Computed values

Within r²SCAN, RaFeN₃ (space group Cmcm, #63) is found to have a ΔE to next VB (same spin) of 0.49 eV.